Task: estimate the DFT (PBEsol) result for the (11-20) surface of rhombohedral ordered CdS<sub>0.25</sub>Se<sub>0.25</sub>Te<sub>0.5</sub> [R3m, rhombohedral] (thickness t = 4.4 Å).
Answer: ionisation energy 5.59 eV

Q: What does DFT-LDA give for a sheet of Ge2PBr [Pmn21] (1 layer)?
A: The ionisation energy is 5.50 eV.

Task: estimate the r2SCAN meta-GGA result for the (110) surface of zinc-blende SiGe [F-43m] (4.0 Å film, hydrogen-capped).
Answer: ionisation energy 5.14 eV

Q: What does DFT-LDA give for the (010) surface plane of CdSSe$_{2}$Zn$_{2}$ [No. 8] (8.1 Å film)?
A: The ionisation energy is 6.03 eV.

Q: What does HSE06@PBE give for the (11$\bar{2}$0) surface plane of Al$_{2}$As$_{2}$GaP [No. 156] (7.9 Å film)?
A: The ionisation energy is 5.75 eV.

Task: estimate the HSE06@PBE result for the (010) surface plane of ordered Ga$_{0.8}$Al$_{0.2}$As [No. 8] (8.2 Å film).
Answer: ionisation energy 5.41 eV

Task: estimate the PBE+D3 result for the (11$\bar{2}$0) surface plane of ordered GaP$_{0.8}$As$_{0.2}$ [No. 160] (3.9 Å film).
Answer: ionisation energy 5.41 eV

Q: What does DFT (PBEsol) give for the (11$\bar{2}$0) surface plane of AlAs$_{3}$In$_{2}$ [No. 156] (6.3 Å film)?
A: The ionisation energy is 5.10 eV.

Q: What does revPBE give for the (100) surface of CdZn2S2Se [Imm2] (8.0 Å film)?
A: The ionisation energy is 5.71 eV.

Task: estimate the rSCAN result for an isolated sheet of MoSeTe [No. 186] (1 layer) (remark: doubtful).
Answer: ionisation energy 4.95 eV

Task: estimate the PBE+D3 result for the (0001) surface plane of A-type La$_{2}$O$_{3}$ (12.1 Å film).
Answer: ionisation energy 5.48 eV

Q: What does HSE06@PBE give for an isolated sheet of BiSbTe$_{3}$ [No. 11] (1 layer)?
A: The ionisation energy is 5.30 eV.

Task: estimate the DFT-LDA result for an isolated sheet of O$_{2}$PbSn [No. 129] (4 layers).
Answer: ionisation energy 3.75 eV

Q: What does DFT (PBEsol) give for the (010) surface plane of AgInS$_{2}$ [No. 33] (8.2 Å film)?
A: The ionisation energy is 5.86 eV.

Task: estimate the DFT (PBEsol) result for the (11-20) surface of ScZnInO4 [R3m] (8.5 Å film).
Answer: ionisation energy 5.39 eV

Task: estimate the PW91 result for the (110) surface of rock-salt TlBr [Fm-3m] (13.9 Å film).
Answer: ionisation energy 5.30 eV